Simulation summary

Task: estimate the PBEsol on HSE06 geometries result for interstitial C next to interstitial C in 4H-SiC (P63mc) (4H polytype, charge +1, spin 1/2, about Cs symmetry, nucleus: Si with 4 C at 1.86 to 1.89 Å, 2.8 Å from the atom with the most spin).
Answer: net unpaired spin inside the atomic Voronoi polyhedron 0.019 electrons

Task: estimate the PBEsol on HSE06 geometries result for a native Si interstitial in silicon (charge +1, spin 1/2, about C3v symmetry, nucleus: Si with 5 Si at 2.35 to 2.47 Å, 2.41 Å from the atom with the most spin, mean of 3 alike) (remark: this charge is never the stable one).
Answer: net unpaired spin inside the atomic Voronoi polyhedron 0.037 electrons

Task: estimate the DD-PBE0 on HSE06 geometries result for C on Si's site in beta-Si3N4 (P63/m) (charge -1, spin 1/2, about C1 symmetry, nucleus: Si with 4 N at 1.72 to 1.79 Å, 3.0 Å from the atom with the most spin) (remark: this charge is never the stable one).
Answer: net unpaired spin inside the atomic Voronoi polyhedron 0.024 electrons

Task: estimate the DD-PBE0 on HSE06 geometries result for Mg on Si's site next to a vacancy of O in alpha-quartz SiO2 (P3221) (charge +1, spin 1/2, about C1 symmetry, nucleus: Si with 4 O at 1.59 to 1.67 Å, 1.67 Å from the atom with the most spin) (remark: HSE06, which gave the structure, may spread the hole too far).
Answer: net unpaired spin inside the atomic Voronoi polyhedron -0.009 electrons

Q: What does DD-PBE0 on HSE06 geometries give for In on Hf's site next to a vacancy of O in monoclinic HfO2 (P21/c) (charge +2, spin 1/2, on the O site with 3 Hf at a mean 2.08 Å, about C1 symmetry, nucleus: Hf with 7 O at 2.03 to 2.23 Å, 2.19 Å from the atom with the most spin)?
A: The net unpaired spin inside the atomic Voronoi polyhedron is -0.009 electrons.

Q: What does PBEsol on HSE06 geometries give for a C-for-Si substitution next to a Si-site vacancy in zincblende Si₀.₅Ge₀.₅ (an ordered alloy, charge -1, spin 1/2, about Cs symmetry, nucleus: Si with 4 Ge at 2.39 to 2.50 Å, 4.29 Å from the atom with the most spin, mean of 2 alike) (remark: the ground state is unsure; may be spin-contaminated)?
A: The net unpaired spin inside the atomic Voronoi polyhedron is 0.007 electrons.